Computed values

monoclinic Zn2InAlGa2O8 in Cm, no. 8 by MACE-MPA-0+D3(BJ) (machine-learned potential) → B0 172 GPa